Simulation summary

Crystal	Space group	Method	ε(0)
MgCdF4	I41md	r2SCAN+D4	6.7